Simulation summary

an O vacancy near the interface of amorphous HfO2 on amorphous In2O3, 0.0 Å into the amorphous HfO2 from interface 1 by TASK (remark: one site in one model; shallow levels aren't counted; a lower structure may be missing) -> stable charge state q for any E_F in the a-In2O3 gap 2 e